Simulation summary

- monoclinic ZrO2, carbon interstitial (C_i), net spin 1 μB at charge +3 and 0 μB at charge +2, in a metastable form at charge +2: r2SCAN meta-GGA (remark: one charge is never the lowest (negative U); the host also self-traps holes; from an extrapolated curve; such barriers missed their lab check, and real ones can be far lower) classical h⁺ capture barrier (CCD curve crossing, q_initial = +2) 0.00 eV
- wurtzite GaN in No. 186, calcium-phosphorus pair (Ca_Ga–P_N), net spin 0 μB at charge +3 and 1 μB at charge +2, in a metastable form at charge +3: HISS (remark: it has rearranged away from the named sites; one charge is never the lowest (negative U); the same atoms are lower as another defect; such barriers missed their lab check, and real ones can be far lower) classical h⁺ capture barrier (CCD curve crossing, q_initial = +2) 0.04 eV, Eb (Marcus), hole capture, q = +2 0.04 eV
- 4H-SiC, phosphorus-vacancy pair (P_Si–v_Si), on the hexagonal site of Si and the quasi-cubic site of Si, net spin 3 μB at charge 0 and 2 μB at charge -1, in a metastable form at charge 0: HISS (remark: from an extrapolated curve; such barriers missed their lab check, and real ones can be far lower) classical h⁺ capture barrier (CCD curve crossing, q_initial = -1) 2.11 eV
- bixbyite In2O3 in No. 206, cobalt incorporated on the indium sublattice (Co_In), on the In site with 6 O neighbours at a mean 2.18 Å, net spin 4 μB at charge 0 and 3 μB at charge -1: HISS (remark: the carrier changes its orbital on the way; a real capture probably passes through an excited state; the host also self-traps holes; from an extrapolated curve; such barriers missed their lab check, and real ones can be far lower) classical h⁺ capture barrier (CCD curve crossing, q_initial = -1) 0.32 eV